First-principles data

α-Al2O3 (R-3c), C on O's site next to Si on Al's site, charge +1, spin 1, about C1 symmetry, nucleus: O with 4 Al at 1.85 to 1.99 Å, 2.66 Å from the atom with the most spin | PBEsol on HSE06 geometries | isotropic ¹⁷O hyperfine coupling a: -7.33 MHz | axial ¹⁷O hyperfine coupling b (A∥ = a + 2b): -4.83 MHz | quadrupole coupling eQVzz/h of ¹⁷O: 1.92 MHz | net spin on the atom (in its Voronoi cell): 0.058 electrons
monoclinic ZrO2 (P2_1/c, no. 14), N_O–Al_Zr, charge +3, spin 1/2, on the O site with 3 Zr at a mean 2.09 Å, about C1 symmetry, nucleus: O with 1 N at 1.30 Å and 2 Zr at 2.18 to 2.40 Å, 1.3 Å from the atom with the most spin | HSE06 | isotropic ¹⁷O hyperfine coupling a: -24.9 MHz | axial ¹⁷O hyperfine coupling b (A∥ = a + 2b): -42.3 MHz | quadrupole coupling eQVzz/h of ¹⁷O: -11.6 MHz | field-gradient asymmetry η: 0.50 | net spin on the atom (in its Voronoi cell): 0.236 electrons | net s spin on the atom (in its PAW sphere): 0.004 electrons
monoclinic HfO2, Si_Hf–Si_Hf, charge +1, spin 1/2, about C1 symmetry, nucleus: O with 3 Hf at 2.06 to 2.18 Å, 2.56 Å from the atom with the most spin | r2SCAN on HSE06 geometries (remark: in a test radical the isotropic part was over 25% off the all-electron value) | isotropic ¹⁷O hyperfine coupling a: -6.03 MHz | axial ¹⁷O hyperfine coupling b (A∥ = a + 2b): -2.88 MHz
beta-Ga2O3, V_Ga–Ti_Ga, charge +1, spin 1/2, on the Ga site with 4 O at a mean 1.84 Å and the Ga site with 4 O at a mean 1.84 Å, about C2 symmetry, nucleus: O with 4 Ga at 1.88 to 2.10 Å, 2.79 Å from the atom with the most spin, mean of 2 alike | HSE06 (remark: the ground state is unsure; may be spin-contaminated) | isotropic ¹⁷O hyperfine coupling a: -3.12 MHz | axial ¹⁷O hyperfine coupling b (A∥ = a + 2b): -4.05 MHz | quadrupole coupling eQVzz/h of ¹⁷O: -2.31 MHz | field-gradient asymmetry η: 0.40 | net spin on the atom (in its Voronoi cell): 0.020 electrons | net s spin on the atom (in its PAW sphere): 0.001 electrons
ordered Hf0.5Zr0.5O2 (Pc, no. 7), H_i–Sr_Hf, polar orthorhombic phase, Hf and Zr in alternate (001) planes, charge 0, spin 1/2, about C1 symmetry, nucleus: O with 2 Hf at 2.04 to 2.14 Å and 1 Zr at 2.17 Å, 4.56 Å from the atom with the most spin | r2SCAN on HSE06 geometries (remark: this charge is never the stable one; in a test radical the isotropic part was over 25% off the all-electron value) | isotropic ¹⁷O hyperfine coupling a: -4.55 MHz | axial ¹⁷O hyperfine coupling b (A∥ = a + 2b): -4.45 MHz
MgO (Fm-3m), N on O's site next to N on O's site, charge +2, spin 1, about D2h symmetry, nucleus: O with 6 Mg at 1.91 to 2.17 Å, 3.17 Å from the atom with the most spin, mean of 4 alike | HSE06 | isotropic ¹⁷O hyperfine coupling a: -1.23 MHz | axial ¹⁷O hyperfine coupling b (A∥ = a + 2b): -0.80 MHz | quadrupole coupling eQVzz/h of ¹⁷O: -0.61 MHz | field-gradient asymmetry η: 0.55 | net spin on the atom (in its Voronoi cell): 0.008 electrons | net p spin on the atom (in its PAW sphere): 0.006 electrons